DFT results

Calculations on Na3WO3N (space group Pmn2_1) with r²SCAN shifted to the HSE06 gap yield an onset of direct absorption at 1 per μm of 5.03 eV, a computed onset above band gap of 0.32 eV, an onset of direct absorption at 10 per μm of 5.62 eV, a direct absorption at 589 nm of 0.00 per μm and an efficiency of an ideal solar cell 0.5 μm thick by direct absorption of 0.0 %.

Calculations on Sn2PoSe6 (space group C2/m) with r²SCAN+rVV10 yield a hole density of states mass of 1.6 m_e, an effective density of valence states at 300 K of 5.3e+19 per cm³ and a distance to the next valence band of 0.20 eV.

Calculations on Y2MgRu5B2 (space group P4/mbm) with DFT-r2SCAN yield a nearest neighbours (Ru–B) of 2.21 Å, a nearest neighbours (Y–B) of 2.73 Å and a nearest neighbours (Mg–Ru) of 2.74 Å.

With r²SCAN+U+rVV10, we obtain for RbMgMnCl6 (space group C2) a hole mass (at 4° from a) of 5.0 m_e, a hole mass (along b) of 17 m_e and a hole mass (at 4° from the normal to the ab plane) of 50 m_e.